Computed values

Compound	Space group	Theory	Result	measured
CsLi2ICl2	P21/m	r2SCAN+rVV10	electron density-of-states effective mass 0.41 m_e; NC (300 K) 6.6e+18 per cm³; energy offset of the second conduction band from the first 0.35 eV; effective mass of holes 3.5 m_e; mdh* 3.7 m_e; effective DOS Nv (T = 300 K) 1.8e+20 per cm³	-
Hf3Pd2AuAl3	P-62m	r²SCAN	lightness (L*) 78; a* (CIELAB colour) 5; CIELAB b* -4; chroma in the CIE L*a*b* colour space 6	-
ZnS	P3m1	r2SCAN shifted to the HSE06 gap	refractive index in the long-wavelength limit 2.28; optical permittivity ε_opt 5.21; real part of the complex refractive index at 589 nm 2.37; static electronic birefringence 0.005; birefringence (λ = 589 nm) 0.005; V-number 20	ZnS (phase not stated): refractive index 2.35 (visible to near-IR); ZnS (wurtzite, P63mc): size of the birefringence 0.004 (single crystal, at 1400 nm); ZnS (zincblende, F-43m): electronic permittivity 5
Cs3Ca2NpS6	C2/m	r2SCAN+rVV10	effective mass of holes at an angle of 8° to [101] 4.5 m_e; mh* (∥ b) 12 m_e; effective mass of holes at an angle of 18° to [10−1] 13 m_e	-
Ba2Lu2O5	Ima2	r²SCAN	mh* (∥ c) 0.60 m_e; mh* (∥ b) 1.0 m_e	-
FrNiPdF5	Imma	r2SCAN+U	maximum spin moment within an atomic sphere 1.74 μB; mean spin splitting ⟨ΔEs⟩ of the filled bands (topmost 1 eV) 0.023 eV; average spin splitting in the lowest 1 eV of unoccupied states 0.036 eV; altermagnetic stabilisation energy, min E_other − min EAM 1.0 meV per magnetic atom	-
AuF2	Cmce	r2SCAN+rVV10	average QTAIM atomic volume of Au 19.0 Å3; average QTAIM atomic volume of F 12.8 Å3	-
TaPdAu	Imm2	r²SCAN	calculated SOC-corrected band gap 0.00 eV	-
Ba7Fe5Ge2O20	R-3m	r2SCAN+U	log-log slope of magnetic moment versus volume 0.16; bulk modulus B 116 GPa	-
FeOTe	Cmmm	r²SCAN	iron 3d density of states at the Fermi energy per eV per iron atom 1.13; oxygen 2p density of states at the Fermi energy per eV per oxygen atom 0.077; tellurium 5s density of states at the Fermi energy per eV per tellurium atom 0.024; tellurium 5p density of states at the Fermi energy per eV per tellurium atom 0.26	-
ZnMoF5	P21/c	HSE06	calculated band gap 3.79 eV	-
WPd12Ga3	P4/mmm	r²SCAN	ε2 at 3 eV excluding the intraband (Drude) term 18; ε2 at 5 eV excluding the intraband (Drude) term 6.3	-
Pt5InSn	P4/mmm	r²SCAN	lightness (L*) 84; a* (CIELAB colour) -3; CIELAB b* -1; chroma in the CIE L*a*b* colour space 3	-
ScNbRh2Bi2	Pmn21	r²SCAN	abs(CQ) for Nb 8.01 MHz; highest Nb NQR frequency 1.24 MHz	-
Sc10Si3As3	P-62m	r²SCAN	mean Bader charge on scandium atoms 1.35 e; mean Bader charge on silicon atoms -2.32 e; mean Bader charge on arsenic atoms -2.05 e	-
Ba2InUO6	I4/m	r2SCAN+U	ΔE_hull 0.0 meV per atom; calculated density 7.62 g/cm^3	-
LiYb4AuO8	Cmmm	r²SCAN	formation enthalpy -2.70 eV per atom	-
Ni2MnCl6	C2/m	r2SCAN+U+rVV10	abs(CQ) for Mn 8.66 MHz; highest Mn NQR frequency 2.35 MHz	-
PdCrF6	P-1	r2SCAN+U	second-order elastic constant C11 91.6 GPa; second-order elastic constant C12 9.3 GPa; second-order elastic constant C13 44.4 GPa; second-order elastic constant C22 79.9 GPa; second-order elastic constant C23 44.2 GPa; second-order elastic constant C33 111 GPa	-
LiHSeO3	P212121	r²SCAN	mean Bader charge on lithium atoms 0.91 e; mean Bader charge on hydrogen atoms 0.64 e; mean Bader charge on selenium atoms 2.08 e; mean Bader charge on oxygen atoms -1.21 e	-
HfVAl	Imma	r²SCAN	average QTAIM atomic volume of Hf 17.6 Å3; average QTAIM atomic volume of V 16.1 Å3; average QTAIM atomic volume of Al 18.5 Å3	-
BaPt2Se3	P41212	r2SCAN+rVV10 shifted to the HSE06 gap	refractive index in the long-wavelength limit 2.85; optical permittivity ε_opt 8.13; real part of the complex refractive index at 589 nm 3.29; static electronic birefringence 0.341; birefringence (λ = 589 nm) 0.678; direct-transition absorption onset at α = 1 × 10⁴ cm⁻¹ 2.23 eV	-
WCrRhIr	Pmmm	r²SCAN	average QTAIM atomic volume of W 13.7 Å3; average QTAIM atomic volume of Cr 9.6 Å3; average QTAIM atomic volume of Rh 15.1 Å3; average QTAIM atomic volume of Ir 17.5 Å3	-
RbNaCa2Cl6	R3	r2SCAN+rVV10	4p-projected electron count per Rb site in the occupied bands 6.0; mean energy of the filled rubidium 4p states measured from the valence band edge -8.20 eV; 3p-projected electron count per Cl site in the occupied bands 5.8; mean energy of the filled chlorine 3p states measured from the valence band edge -0.92 eV	-